DFT results

1. La2NiAl4Ge2 (space group I4/mmm): GGA-PBEsol average volume per atom 19.7 A^3/atom
2. Nb3Ru (space group Fm-3m), Mo substituting for Nb (next to 8 Nb), 1 in 24: r²SCAN (remark: doubtful: the k-mesh, or the interpolation on it, may be too coarse) DOS within ~0.4 eV of EF 0.558 states/eV per atom